Computed values

crystal  space group  method  inverse range of the screening [Å⁻¹]
FrCs3Cl4  Im-3m  a fit to the RPA's screening (on r2SCAN's bands)  1.27
vacancy-ordered double perovskite rubidium hexachlorostannate  -  a fit to the RPA's screening (on r2SCAN's bands)  1.27
rubidium silver aluminum carbide Rb₂AgAlC₆  Pmm2, No. 25  a fit to the RPA's screening (on r2SCAN's bands)  1.21
cesium sodium cadmium telluride CsNaCdTe₂  I-4m2, No. 119  a fit to the RPA's screening (on r2SCAN's bands)  1.11
B1 lithium hydride  -  a fit to the RPA's screening (on r2SCAN's bands)  1.17
intermetallic Ba₄CaCdBi₄  I222, No. 23  a fit to the RPA's screening (on r2SCAN's bands)  1.10
MgH(BH4)  I-4  a fit to the RPA's screening (on r2SCAN's bands)  1.16
MgAl₆P₆Te  P6₃, No. 173  a fit to the RPA's screening (on r2SCAN's bands)  1.19
KMgBi  P4/nmm  a fit to the RPA's screening (on r2SCAN's bands)  1.06
Ba2HgAs2  Cmce  a fit to the RPA's screening (on r2SCAN's bands)  1.12
BaAlBO₄  Pna2₁, No. 33  a fit to the RPA's screening (on r2SCAN's bands)  1.41
PbBiO₂Br (lead bismuth oxybromide)  P4/mmm, No. 123  a fit to the RPA's screening (on r2SCAN's bands)  1.27